Simulation summary

At the DFT-PBEsol level, CsO6Re2 (Fd-3m, cubic) shows a volume of 15.0 Å³ per atom.